First-principles data

HSE predicts that CrAg2Cl6 (space group P-1, no. 2) has a calculated direct band gap of 0.09 eV. r²SCAN+rVV10 predicts that ScOF (scandium oxide fluoride) (space group P4/mmm, no. 123) has a calculated direct band gap of 3.15 eV.